Computed values

compound & space group & method & result \\
\hline
triclinic C4H8O2 & No. 2 & r²SCAN+rVV10 & C–H nearest-neighbor distance 1.09 Å; C–O nearest-neighbor distance 1.21 Å \\
orthorhombic Fe3Rh5 & No. 65 & r2SCAN & Fe–Rh nearest-neighbor distance 2.49 Å; NN Rh–Rh separation 2.63 Å \\
tetragonal Sr2Y2Bi2P & No. 139 & r²SCAN+rVV10 & Y–P nearest-neighbor distance 2.62 Å; Sr–P nearest-neighbor distance 2.98 Å; Sr–Bi nearest-neighbor distance 3.39 Å \\
tetragonal NbPt5Cu & No. 123 & r2SCAN & Pt–Cu nearest-neighbor distance 2.53 Å; Nb–Pt nearest-neighbor distance 2.76 Å; NN Pt–Pt separation 2.76 Å \\
Mg4RhPdGe2 & P-6m2 & r2SCAN & Pd–Ge nearest-neighbor distance 2.50 Å; Rh–Ge nearest-neighbor distance 2.50 Å; NN Mg–Mg separation 2.81 Å; Mg–Rh nearest-neighbor distance 2.86 Å \\
BaCuBi3 & Pmn21 & r²SCAN+rVV10 & Cu–Bi nearest-neighbor distance 2.62 Å; Ba–Bi nearest-neighbor distance 3.39 Å \\
trigonal K2U(PO4)2 & No. 147 & r²SCAN+U & P–O nearest-neighbor distance 1.51 Å; U–O nearest-neighbor distance 2.27 Å; K–O nearest-neighbor distance 2.62 Å \\
Li4VN3 & Ibca & r2SCAN & V–N nearest-neighbor distance 1.76 Å; Li–N nearest-neighbor distance 1.97 Å \\
rhombohedral SrLa3Al8 & No. 160 & r2SCAN & NN Al–Al separation 2.86 Å; La–Al nearest-neighbor distance 3.36 Å; Sr–Al nearest-neighbor distance 3.38 Å \\
hexagonal RbMnH3 & No. 194 & r2SCAN & Mn–H nearest-neighbor distance 1.91 Å; Rb–H nearest-neighbor distance 3.06 Å \\
rhombohedral ErOCl & No. 166 & r²SCAN+rVV10 & Er–O nearest-neighbor distance 2.23 Å; Er–Cl nearest-neighbor distance 2.75 Å \\
Sr8Ga3N8 & C2/m & r2SCAN & Ga–N nearest-neighbor distance 1.80 Å; Sr–N nearest-neighbor distance 2.54 Å \\
Rh5PdGa4 & P4/mmm & r2SCAN & Rh–Ga nearest-neighbor distance 2.50 Å; Rh–Pd nearest-neighbor distance 2.79 Å \\
tetragonal FrLaTe4 & No. 125 & r²SCAN+rVV10 & NN Te–Te separation 2.79 Å; La–Te nearest-neighbor distance 3.33 Å; Fr–Te nearest-neighbor distance 3.99 Å \\
cubic NiPt2Se4 & No. 227 & r2SCAN & Ni–Se nearest-neighbor distance 2.33 Å; Pt–Se nearest-neighbor distance 2.53 Å \\
triclinic CsTl2NpI8 & No. 2 & r²SCAN+U & Np–I nearest-neighbor distance 2.98 Å; NN I–I separation 3.32 Å; Tl–I nearest-neighbor distance 3.42 Å; Cs–I nearest-neighbor distance 4.03 Å \\
monoclinic Ca2TeO5 & No. 14 & r2SCAN & Te–O nearest-neighbor distance 1.88 Å; Ca–O nearest-neighbor distance 2.28 Å \\
orthorhombic Ag2Au3In & No. 59 & r2SCAN & Au–In nearest-neighbor distance 2.88 Å; Ag–Au nearest-neighbor distance 2.89 Å \\
monoclinic Na4Sn3F10 & No. 15 & r2SCAN & Sn–F nearest-neighbor distance 2.03 Å; Na–F nearest-neighbor distance 2.24 Å \\
orthorhombic Ti4Sb2P & No. 55 & r2SCAN & Ti–P nearest-neighbor distance 2.35 Å; Ti–Sb nearest-neighbor distance 2.76 Å \\
Tl2Ag2US4 & C2/m & r2SCAN & Ag–S nearest-neighbor distance 2.54 Å; U–S nearest-neighbor distance 2.71 Å; Tl–S nearest-neighbor distance 2.98 Å \\
orthorhombic CaAuAl & No. 62 & r2SCAN & Au–Al nearest-neighbor distance 2.65 Å; Ca–Au nearest-neighbor distance 3.05 Å \\
monoclinic Sr3Ni2As4 & No. 12 & r2SCAN & Ni–As nearest-neighbor distance 2.25 Å; Sr–Ni nearest-neighbor distance 3.14 Å; Sr–As nearest-neighbor distance 3.16 Å \\
triclinic C13H10F2N2O3 & No. 2 & r²SCAN+rVV10 & H–N nearest-neighbor distance 1.01 Å; H–O nearest-neighbor distance 1.06 Å; C–H nearest-neighbor distance 1.08 Å; C–O nearest-neighbor distance 1.23 Å; C–N nearest-neighbor distance 1.33 Å; C–F nearest-neighbor distance 1.35 Å \\